DFT results

Compound & System & Method & Remark & Surface energy [J/m2] \\
\hline
(001)-oriented NaCl-type yttrium antimonide surface & thickness t = 6.1 Å & revPBE & doubtful: it includes the strain energy of another functional's geometry & 0.46 \\